DFT results

C18H12N2NiS2 [P21/c] / r2SCAN+rVV10 / linear pressure coefficient of Eg: -97.6 meV/GPa / calculated change in band gap per unit volumetric strain: 1.68 eV / calculated dE_g^dir/d ln V: 1.43 eV / logarithmic derivative of the magnetic moment with respect to volume: -0.06 / bulk modulus B: 17.2 GPa
CuScTe2 [P3m1] / r2SCAN+rVV10 / linear pressure coefficient of Eg: -36.5 meV/GPa / calculated change in band gap per unit volumetric strain: 2.28 eV / calculated dE_g^dir/d ln V: 1.04 eV / bulk modulus B: 62.4 GPa
GaLa3MnSe7 [P63] / r2SCAN+rVV10 / linear pressure coefficient of Eg: -10.7 meV/GPa / calculated change in band gap per unit volumetric strain: 0.57 eV / calculated dE_g^dir/d ln V: 0.38 eV / logarithmic derivative of the magnetic moment with respect to volume: 0.15 / bulk modulus B: 53.2 GPa
As4Ca3In2 [Pnnm] / r2SCAN+rVV10 / linear pressure coefficient of Eg: 23.5 meV/GPa / calculated change in band gap per unit volumetric strain: -1.17 eV / calculated dE_g^dir/d ln V: -1.17 eV / bulk modulus B: 49.6 GPa
H8Li3N4Na [I-4] / r²SCAN / linear pressure coefficient of Eg: 115 meV/GPa / calculated change in band gap per unit volumetric strain: -2.60 eV / calculated dE_g^dir/d ln V: -2.79 eV / bulk modulus B: 22.6 GPa
AuHRb [Cmmm] / r2SCAN+rVV10 / linear pressure coefficient of Eg: -98.2 meV/GPa / calculated change in band gap per unit volumetric strain: 1.84 eV / calculated dE_g^dir/d ln V: 0.61 eV / bulk modulus B: 18.7 GPa
ClHoO3Te [Pnma] / r²SCAN (remark: 4f levels left out) / linear pressure coefficient of Eg: -103 meV/GPa / calculated change in band gap per unit volumetric strain: 3.85 eV / calculated dE_g^dir/d ln V: 4.46 eV / bulk modulus B: 37.2 GPa
Na2BeSe2 [Ibam] / r²SCAN / linear pressure coefficient of Eg: 162 meV/GPa / calculated change in band gap per unit volumetric strain: -5.55 eV / calculated dE_g^dir/d ln V: -5.11 eV / bulk modulus B: 34.3 GPa
CaO14P4V2 [P-1] / r2SCAN+U / linear pressure coefficient of Eg: -14.7 meV/GPa / calculated change in band gap per unit volumetric strain: 1.07 eV / calculated dE_g^dir/d ln V: 1.23 eV / logarithmic derivative of the magnetic moment with respect to volume: 0.07 / bulk modulus B: 72.9 GPa
AlAsSZn [R3m] / r²SCAN / linear pressure coefficient of Eg: 42.1 meV/GPa / calculated change in band gap per unit volumetric strain: -3.14 eV / calculated dE_g^dir/d ln V: -3.14 eV / bulk modulus B: 74.5 GPa
Ba2SrF6 [Immm] / r²SCAN / linear pressure coefficient of Eg: 64.2 meV/GPa / calculated change in band gap per unit volumetric strain: -4.17 eV / calculated dE_g^dir/d ln V: -4.17 eV / bulk modulus B: 64.9 GPa
AlGa2O6Sc [C2/c] / r²SCAN / linear pressure coefficient of Eg: 32.8 meV/GPa / calculated change in band gap per unit volumetric strain: -5.95 eV / calculated dE_g^dir/d ln V: -6.03 eV / bulk modulus B: 181 GPa
AlCa2Na5O16P4 [Cc] / r²SCAN / linear pressure coefficient of Eg: 75.0 meV/GPa / calculated change in band gap per unit volumetric strain: -4.34 eV / bulk modulus B: 57.9 GPa
GdVO3 [Pc] / r2SCAN+U / linear pressure coefficient of Eg: -29.8 meV/GPa / calculated change in band gap per unit volumetric strain: 3.96 eV / calculated dE_g^dir/d ln V: 4.00 eV / logarithmic derivative of the magnetic moment with respect to volume: 0.12 / bulk modulus B: 133 GPa
Ni2O4Pd [Cmmm] / r2SCAN+U / linear pressure coefficient of Eg: -9.9 meV/GPa / calculated change in band gap per unit volumetric strain: 1.40 eV / calculated dE_g^dir/d ln V: 0.30 eV / logarithmic derivative of the magnetic moment with respect to volume: 0.10 / bulk modulus B: 141 GPa
AuIrS2 [R-3m] / r²SCAN / linear pressure coefficient of Eg: 7.2 meV/GPa / calculated change in band gap per unit volumetric strain: -0.89 eV / calculated dE_g^dir/d ln V: 0.06 eV / bulk modulus B: 123 GPa
SiTe2 (silicon ditelluride) [I-42d] / r2SCAN+rVV10 / linear pressure coefficient of Eg: -189 meV/GPa / calculated change in band gap per unit volumetric strain: 3.77 eV / bulk modulus B: 20.0 GPa
MgO5SiV [P1] / r2SCAN+U / linear pressure coefficient of Eg: -35.7 meV/GPa / calculated change in band gap per unit volumetric strain: 4.12 eV / calculated dE_g^dir/d ln V: 4.09 eV / logarithmic derivative of the magnetic moment with respect to volume: 0.31 / bulk modulus B: 116 GPa
Al2CaO6Ti [C2/c] / r²SCAN / linear pressure coefficient of Eg: 19.3 meV/GPa / calculated change in band gap per unit volumetric strain: -2.07 eV / calculated dE_g^dir/d ln V: -2.38 eV / bulk modulus B: 107 GPa
AcIPt [P-3m1] / r2SCAN+rVV10 / linear pressure coefficient of Eg: 25.5 meV/GPa / calculated change in band gap per unit volumetric strain: -0.68 eV / calculated dE_g^dir/d ln V: 0.03 eV / bulk modulus B: 26.6 GPa
TiFeIrAl [F-43m] / r²SCAN / linear pressure coefficient of Eg: 3.9 meV/GPa / calculated change in band gap per unit volumetric strain: -0.91 eV / calculated dE_g^dir/d ln V: -1.03 eV / bulk modulus B: 230 GPa
GdGaO3 [Pnma] / r²SCAN / linear pressure coefficient of Eg: 56.9 meV/GPa / calculated change in band gap per unit volumetric strain: -11.2 eV / calculated dE_g^dir/d ln V: -11.9 eV / logarithmic derivative of the magnetic moment with respect to volume: 0.02 / bulk modulus B: 196 GPa
Au3FeO6 [C2/m] / r2SCAN+U / linear pressure coefficient of Eg: 26.2 meV/GPa / calculated change in band gap per unit volumetric strain: -3.19 eV / calculated dE_g^dir/d ln V: -3.05 eV / logarithmic derivative of the magnetic moment with respect to volume: 0.04 / bulk modulus B: 122 GPa
AlLu3O6 [Cmc21] / r²SCAN / linear pressure coefficient of Eg: 23.2 meV/GPa / calculated change in band gap per unit volumetric strain: -3.83 eV / bulk modulus B: 165 GPa